Simulation summary

Task: estimate the r²SCAN result for Ti4IrAg (P4/mmm).
Answer: ΔH$_{f}$ -0.41 eV per atom

Q: What does optB88-vdW give for Ba2BO3Br (P-3m1) (remark: doubtful: it includes the strain energy of another functional's geometry)?
A: The ΔH$_{f}$ is -3.03 eV per atom.

Task: estimate the HSE result for WSc$_{2}$Y$_{4}$O$_{12}$ (P1, #1).
Answer: ΔH$_{f}$ -3.45 eV per atom

Q: What does HSE give for Sn$_{2}$GaIn (P4/mmm, #123) (remark: doubtful: it includes the strain energy of another functional's geometry)?
A: The ΔH$_{f}$ is 0.10 eV per atom.

Q: What does HSE give for GaAl$_{6}$P$_{3}$As$_{4}$ (R3m, #160)?
A: The ΔH$_{f}$ is -0.64 eV per atom.

Task: estimate the HSE06+D3(BJ) result for sulphur dioxide (SO$_{2}$) (Aea2, #41).
Answer: ΔH$_{f}$ -1.06 eV per atom

Q: What does GGA-PBEsol give for rubidium hexafluorozirconate (Rb$_{2}$ZrF$_{6}$) (Fm$\bar{3}$m, #225)?
A: The ΔH$_{f}$ is -3.38 eV per atom.

Task: estimate the optB88-vdW result for WV$_{3}$Si$_{2}$C$_{2}$ (P3m1, #156) (remark: doubtful: it includes the strain energy of another functional's geometry).
Answer: ΔH$_{f}$ -0.40 eV per atom